Simulation summary

Al-decorated Σ5 (210)[001] symmetric tilt GB in face-centred cubic Ir, Ir-site substitution, solute areal density 1.21 nm⁻² by PBEsol with spin–orbit coupling + Landauer transport (remark: the same calculation in r2SCAN missed its lab check on pure metals' clean boundaries; may not be converged) => specific resistance added to the clean boundary's 0.105 fΩ m², specific resistance 0.602 fΩ m², mean electron reflection probability 54.0 %, Landauer conductance per area 0.8983 ×10¹⁵ S/m²